First-principles data

Calculations on Zn substituting for In in Au3Ag7In2 (space group P2/m) (1 in 4) with SevenNet-0 (machine-learned potential) yield a substitution energy of 0.26 eV.

With r2SCAN meta-GGA, we obtain for tetragonal RhGaO$_{4}$(110) surface (space group No. 109) (11.2 Å thick film) a mean distance to the nearest neighbour of 1.895 Å, a distance between the film's outermost nuclei of 10.94 Å and a shortest distance between two atoms of 1.824 Å.

Calculations on Rb3CrH6 (space group Fm-3m) with HSE06 hybrid DFT yield a computed widest gap near the Fermi level of 4.580 eV, a computed gap between filled and empty levels of 4.580 eV and a largest spin moment on one atom of 2.415 μB.

With r2SCAN meta-GGA, we obtain for rhombohedral Hf$_{3}$N$_{2}$(10$\bar{1}$1) surface (space group No. 167) (9.1 Å thick film) a work function of 3.00 eV.

With r2SCAN meta-GGA, we obtain for orthorhombic TaMoIr$_{2}$Co$_{4}$ (space group No. 38) a lattice constant a of 4.231 Å, a lattice constant b of 5.329 Å and a lattice constant c of 9.127 Å.

With rMGGAC, we obtain for B substituting for C in Cr23C6 (space group Fm-3m) (1 in 6) a density of states within about 0.4 eV of the Fermi level of 0.782 states/eV per atom.

With DFT (PBEsol), we obtain for a neutral niobium self-interstitial in triclinic Hf$_{2}$Nb$_{2}$C$_{3}$ (space group No. 2) (35-atom simulation cell, with respect to the elemental phases) a formation energy of 6.51 eV.

With HSE06 hybrid DFT, we obtain for the (001) surface of HfRhAl (space group Pnma) (11.2 Å film) a density of states within about 0.2 eV of the Fermi level of 0.380 states/eV per atom.

With DFT (PBEsol), we obtain for monoclinic V$_{2}$Ti$_{2}$O$_{7}$ (space group No. 12) a formation energy of -2.64 eV/atom.

With MACE-MPA-0 (machine-learned potential), we obtain for a neutral potassium self-interstitial in trigonal KAgRuCl$_{6}$ (space group No. 149) (27-atom simulation cell, with respect to the elemental phases) a formation energy of -3.06 eV.

With MACE-MPA-0 (machine-learned potential), we obtain for tetragonal Mg$_{8}$CuAuO$_{10}$ (space group No. 83) (remark: doubtful: the cell and its end members may not have kept one structure) an energy of mixing from Mg4CuO5 and Mg4AuO5 in the I4/m structure of 11.04 meV/atom.

Calculations on a (110)-oriented film of TiVO$_{4}$ (~14 Å slab cut parallel to {112} of the tetragonal parent structure, with S occupying the outermost O sites) with r2SCAN meta-GGA yield an electron affinity of 5.51 eV.

With MACE-MPA-0+D3(BJ) (machine-learned potential), we obtain for an arsenic atom occupying a sulfur lattice site (site 1 of 2) in monoclinic Zn$_{4}$S$_{2}$SeTe (space group No. 6) (1-in-8 substitution, -2.4% biaxial epitaxial strain on (001), i.e. {10-10} referred to the hexagonal parent cell) a substitution energy of 1.78 eV.

With r²SCAN+SOC, we obtain for neutral antisite indium on the bismuth sublattice in monoclinic CuIn$_{2}$Bi$_{2}$ (space group No. 15) (30-atom simulation cell, with respect to the elemental phases) (remark: doubtful: it includes the strain energy of another functional's geometry) a formation energy of -0.30 eV.

Calculations on cubic TlTaF$_{6}$(001) surface (space group No. 225) (9.4 Å thick film) with r2SCAN meta-GGA yield an electron affinity of 2.71 eV.

Calculations on tetragonal V$_{3}$CoNi$_{2}$(110) surface (space group No. 123) (7.1 Å thick film) with r²SCAN+rVV10 yield a work function of 4.52 eV.

Calculations on a chlorine atom occupying an oxygen lattice site in orthorhombic Eu$_{2}$OI$_{2}$ (space group No. 72) (1 of 6 replaced) with r2SCAN meta-GGA yield a computed gap between filled and empty levels of 0.000 eV.

With HSE06 hybrid DFT, we obtain for a lithium atom occupying a magnesium lattice site in tetragonal MgLa$_{2}$SiO$_{6}$ (space group No. 87) (1 of 4 replaced) a computed widest gap near the Fermi level of 4.856 eV and a computed gap between filled and empty levels of 0.000 eV.

Calculations on neutral antisite gallium on the thallium sublattice in tetragonal Li$_{2}$TlGaSe$_{4}$ (space group No. 82) (simulation box of 64 atoms) with RS-DDH yield a computed widest gap near the Fermi level of 2.426 eV and a computed gap between filled and empty levels of 2.426 eV.

With PET-OMat-S (machine-learned potential), we obtain for a tellurium atom occupying an iodine lattice site in rhombohedral Ag$_{3}$SI (space group No. 146) (1 of 9 replaced) a substitution energy of 0.56 eV.

Calculations on rhombohedral Gd$_{6}$MoO$_{12}$ (space group No. 148) with PET-OMat-S (machine-learned potential) yield an elastic constant C44 of 64.93 GPa and a Poisson's ratio (Hill average) of 0.300.

With rVV10, we obtain for an atomically thin sheet of hexagonal NbS$_{2}$ (space group No. 187) (3-layer-thick film) a density of states within about 0.2 eV of the Fermi level of 0.955 states/eV per atom.

With HSE12s, we obtain for tetragonal La$_{4}$YGa$_{5}$(101) surface (space group No. 123) (10.8 Å thick film) a work function of 3.21 eV.

With HSE06 hybrid DFT, we obtain for Zn substituting for Ag (site 3 of 4) in Ag2TeS (space group P1) (1 in 16) (remark: doubtful: it includes the strain energy of another functional's geometry) a substitution energy of -0.08 eV.

Calculations on a neutral In interstitial in La9In3C2 (space group P-3m1) (28-atom cell, from the pure elements) with vdW-DF2 (remark: doubtful: it includes the strain energy of another functional's geometry) yield a formation energy of 2.07 eV.

With SOGGA, we obtain for Ga4K3RbH4 (space group Pm, No. 6) a computed band gap of 0.00 eV.

Calculations on neutral antisite gold on the silver sublattice in orthorhombic Au$_{6}$Ag$_{2}$Ge (space group No. 65) (27-atom simulation cell, with respect to the elemental phases) with r2SCAN meta-GGA (remark: doubtful: the cells may differ in a second way, such as a distortion that only some of them made, so their differences needn't come from the stated change) yield a formation energy of 0.01 eV.

Calculations on an atomically thin sheet of monoclinic SrPb$_{2}$O$_{2}$Cl$_{2}$ (space group No. 12) (1 monolayer) with rVV10 yield a hole mass (harmonic mean over directions) of 5.026 m_e.

With PBEsol+D3, we obtain for neutral antisite gallium on the phosphorus sublattice in trigonal Ga$_{3}$AlPAs$_{3}$ (space group No. 156) (32-atom simulation cell, with respect to the elemental phases) (remark: doubtful: it includes the strain energy of another functional's geometry) a formation energy of 1.96 eV.

With DFT (PBEsol), we obtain for a (100)-oriented film of ordered Mg$_{0.25}$Zn$_{0.75}$O (roughly 11 Å in thickness, outermost Zn sites occupied by Sn) an electron affinity of 3.21 eV.

With LAK, we obtain for the (100) surface of GaAlSb2 (space group Pmn21) (4.3 Å film) an ionization potential of 5.37 eV.

Calculations on tetragonal ordered Ti$_{2}$Ge$_{0.5}$Si$_{0.5}$(101) surface (space group No. 124) (9.6 Å thick film) with r²SCAN+SOC (remark: doubtful: it includes the strain energy of another functional's geometry) yield a surface energy of 2.10 J/m2.